Simulation summary

Task: estimate the MS-PBEl result for monoclinic Au₂AgPd₇Sn₂ (Cm, no. 8) (remark: doubtful: it includes the strain energy of another functional's geometry).
Answer: enthalpy of mixing ΔH_mix from the Amm2 end members AuAg₄Sn and AuPd₄Sn -13.64 meV per atom